First-principles data

VMoCo2P4 in #187, uniaxially strained by +1.5% along [0001] | rSCAN | density of states within about 0.2 eV of the Fermi level 0.401 states/eV per atom
antiperovskite ZnCNi3, +3% biaxial strain parallel to (001), zero out-of-plane strain | GGA-PBEsol | density of states within about 0.2 eV of the Fermi level 0.835 states/eV per atom | energy relative to the unstrained cell 27.56 meV/atom | mean in-plane stress, positive in tension 13.18 GPa